Ho5CuBi3 (P63/mcm) by r2SCAN => E_form -0.7 eV atom⁻¹
TiMoRe2 (R3m) by r2SCAN => E_form -0.3 eV atom⁻¹
Fe2ZnGa4Ge (Pnnm) by r2SCAN => E_form 0.0 eV atom⁻¹
lanthanum(III) tungstate (C2/c) by r2SCAN => E_form -2.9 eV atom⁻¹; vs measured: formation enthalpy -4540 kJ/mol
Be4SnAs11 (C2/m) by r2SCAN => E_form -0.2 eV atom⁻¹
YGe5 (Cmmm) by r2SCAN => E_form -0.2 eV atom⁻¹
Tb4MgAs4Te (I-4) by r2SCAN => E_form -1.6 eV atom⁻¹
KVMoO6 (Cc) by r2SCAN => E_form -2.3 eV atom⁻¹
ZnCo2Se4 (C2/m) by r2SCAN+rVV10 => E_form -0.3 eV atom⁻¹
Rb3Ca2VMo2O12 (C2/c) by r2SCAN => E_form -2.6 eV atom⁻¹
Ra6TmAc(BO3)6 (R-3) by r2SCAN => E_form -3.1 eV atom⁻¹
PtInAs (F-43m) by r2SCAN+rVV10 => E_form -0.3 eV atom⁻¹